Simulation summary

Compound, Symmetry, System, Method, Remark, Result
Ag2P3, "C2/m, No. 12", "substitutional Ge impurity at the P site (Ge_{P}), Wyckoff 4i, x = 0.32, y = 0, z = 0.03, growth conditions giving the defect its lowest formation energy", r²SCAN with HSE06 band edges, -, formation energy with the Fermi level at midgap 0.66 eV
Mg3Sb2, "P-3m1, No. 164", "interstitial Sb (Sb_{i}), in the growth environment that most promotes this defect", r²SCAN+rVV10 with HSE06 band edges, -, formation energy at the VBM for charge state 0 2.03 eV; formation energy at the VBM for charge state -1 2.04 eV
α-SnF2(110) slab, "C2/c, No. 15", "outermost layer Sn, subsurface F and SnF3, from the bulk band edges", r2SCAN, -, VBM depth below vacuum 5.6 eV
SrTiSiO5, "C2/c, No. 15", substitutional Nb impurity at the Ti site (Nb_{Ti}), HSE06, further charges may be stable, donor level (1+/0) above Ev 3.79 eV; donor level (1+/0) below Ec 0.73 eV
Zr6Zn5Ga(011) slab, "Immm, No. 71", "outermost layer a half layer of Zn, subsurface Zr, Zn, Zr, Zn, Zr and Ga", r2SCAN, -, isotropic surface stress f (tensile positive) 1.6 N/m
cubic Y2O3, Ia-3, N on O's site next to Si on Y's site, HSE06, N_O–Si_Y(+5) has rearranged away from the named sites; N_O–Si_Y(+5) may not be converged, binding energy of the complex for Fermi level at the host's own trapped hole's level (positive = bound) 0.42 eV
Bi2OSe2(001) slab, "P4/nmm, No. 129", "outermost layer Se, subsurface Bi, from the bulk band edges", HSE06, -, VBM depth below vacuum 5.7 eV
Mn3CrS6(11-26) slab, "R-3, No. 148", "outermost layer 2 S, subsurface S", r2SCAN, -, γ_surf 0.5 J m-2